Simulation summary

A (211)-oriented surface of CdSbAs (space group I2₁2₁2₁, no. 24) was studied in r2SCAN meta-GGA (remark: perhaps lowered by a distortion), where its specific surface energy equals 0.45 J/m^2.